First-principles data

TiTa2Ir [No. 40] by r2SCAN => unsigned quadrupole coupling constant (QCC) of Ir 80.3 MHz, maximum iridium nuclear quadrupole resonance (NQR) frequency 44.6 MHz
Mg2AuZn [No. 123] by r2SCAN => unsigned quadrupole coupling constant (QCC) of Au 43.7 MHz, maximum gold nuclear quadrupole resonance (NQR) frequency 21.9 MHz
RbHgMnBr5 [C2/c] by r2SCAN+U+rVV10 => unsigned quadrupole coupling constant (QCC) of Hg 194 MHz, maximum mercury nuclear quadrupole resonance (NQR) frequency 99.1 MHz
Th2OsI2 [No. 166] by r2SCAN+rVV10 => unsigned quadrupole coupling constant (QCC) of Os 368 MHz, maximum osmium nuclear quadrupole resonance (NQR) frequency 184 MHz
Pu2TcAu [No. 123] by r2SCAN => unsigned quadrupole coupling constant (QCC) of Au 25.4 MHz, maximum gold nuclear quadrupole resonance (NQR) frequency 12.7 MHz
Cr4RuIr3 [I4/mmm] by r2SCAN => unsigned quadrupole coupling constant (QCC) of Ru 22.5 MHz, maximum ruthenium nuclear quadrupole resonance (NQR) frequency 6.76 MHz
SrHgSiS4 [No. 40] by r2SCAN+rVV10 => unsigned quadrupole coupling constant (QCC) of Hg 254 MHz, maximum mercury nuclear quadrupole resonance (NQR) frequency 128 MHz
La2Ir2Sn [No. 71] by r2SCAN => unsigned quadrupole coupling constant (QCC) of Ir 500 MHz, maximum iridium nuclear quadrupole resonance (NQR) frequency 270 MHz
Na4HgI4 [No. 87] by r2SCAN+rVV10 => unsigned quadrupole coupling constant (QCC) of Hg 36.7 MHz, maximum mercury nuclear quadrupole resonance (NQR) frequency 18.3 MHz
BaSr4Ir [No. 15] by r2SCAN => unsigned quadrupole coupling constant (QCC) of Ir 94.5 MHz, maximum iridium nuclear quadrupole resonance (NQR) frequency 49.7 MHz
K2HgSnTe4 [I-42m] by r2SCAN+rVV10 => unsigned quadrupole coupling constant (QCC) of Hg 46.3 MHz, maximum mercury nuclear quadrupole resonance (NQR) frequency 23.1 MHz
BiIrTe [No. 14] by r2SCAN+rVV10 => unsigned quadrupole coupling constant (QCC) of Ir 120 MHz, maximum iridium nuclear quadrupole resonance (NQR) frequency 65.5 MHz